Simulation summary

Compound; Theory; Frequency of the lowest Γ-point optical mode (negative values denote imaginary frequencies) [cm⁻¹]
M-carbon (C); CHGNet 0.3.0 (machine-learned potential); 414.3